| Compound | Symmetry | System | Theory | Largest long-lived d-shell local moment in the paramagnetic state [Bohr magnetons] | Instantaneous d-shell moment (maximum over sites) [Bohr magnetons] |
|---|---|---|---|---|---|
| NaMnCl3 (sodium manganese trichloride) | #148 | (10-11)-oriented surface, 10.8 Å film | PBEsol+DMFT | 4.880 | 4.892 |